amorphous Al$_2$O$_3$ with a surface fluorine density of 7.2 nm⁻², F atom (in F6Mo; bonded to Mo; one of 2 alike) of reacted MoF6 (turned into F6MoO (with O from the slab, on Al)), coverage = 0.90/nm2 | r²SCAN ΔSCF on r²SCAN+rVV10 geometries (remark: its lab check passed, but had no case like this; one small patch, and a learned potential made the glass; the surface is metastable, as it has a lower form; other products may be lower; less sure, as electrons probably drifted into a level that the hole pulls down) | F 1s XPS peak position on a binding-energy scale zeroed at the adsorbate-free surface's vacuum level and calibrated with one measured line 692.10 eV
NH$_2$/NH-terminated a-Si$_3$N$_4$ (4.3 NH$_2$ nm⁻², 4.3 NH nm⁻²), surface Si atom (bonded to 4 N; 3.6 Å below the adsorbate-free surface's top heavy atom) beside intact adsorbed Zr(NMe2)4, coverage = 0.86/nm2 | r²SCAN+rVV10 (remark: one small patch, and a learned potential made the glass; the surface is metastable, as it has a lower form; partly dissociated, with a bond stretched by over 18%; a bond of the surface opens) | Si-N bond length (min) 1.73 angstrom | maximum bond distance r$_{max}$(Si–N) 1.78 angstrom
reaction Rh(C2H4)(Cp)* → Rh(Cp)* + C2H4* on Al/Rh-terminated RhAl(110) | RPBE//rev-vdW-DF2 (remark: no saddle, as the path falls straight to the products) | energy barrier of the proposed pathway from the adsorbed reactant 0.34 eV
wurtzite GaN:Zn (12.5% of cation sites) with compensating N vacancies (4.17% of N sites), σ = 0, monodomain, single SQS configuration, Ga$_{42}$Zn$_6$N$_{46}$ | LDA (remark: not checked against measurements) | C$_{11}$ 314 GPa | C$_{12}$ 124 GPa | C$_{13}$ 94 GPa | C$_{33}$ 352 GPa | C$_{44}$ 80 GPa
anatase TiO$_2$(101) after fluorination to 10.3 F nm⁻², reaction Ti(CH3)* + 3 F* → Ti vacancy + TiF3(CH3)(g) at a top Ti atom (originally bonded to 4 O and 2 F), surface area of 1.16 nm² per cell | r²SCAN+rVV10 (remark: not checked against measurements; a state may be metastable) | desorption energy (E$_{des}$) of the etch product 3.69 eV
BBr$_3$ adsorbed on the Mo(111) surface | RPBE//rev-vdW-DF2 (remark: the same calculation in rev-vdW-DF2 missed its lab check; some starts fell apart, so it may be short-lived) | adsorption energy (negative values indicate binding) -1.93 eV | formation energy relative to HBr(g), BH$_3$(g) and H$_2$(g) -3.77 eV
polar orthorhombic (Pca21) ZrO2 with Ti on 6.25% of the cation sites, (111) film at +1% biaxial strain, one quasi-random Zr30Ti2O64 cell, uniform polarization reversal through the tetragonal structure | r²SCAN (remark: the same calculation in r2SCAN+rVV10 missed its lab check; real films switch at far lower fields) | theoretical intrinsic coercivity from the steepest slope of the polarization-reversal path, forward 6.9 MV/cm | intrinsic E$_c$ from the steepest slope of the path (backward) 9.8 MV/cm
a-SiOₓ with x = 1.5 and one extra Zn atom, +1 charge state, Fermi level at the middle of the gap, averaged over supercells using the most stable site in each | DD-PBE0 on r²SCAN geometries (remark: not checked against measurements; the glass is a bond-switching model) | solution energy relative to an isolated Zn atom 1.50 eV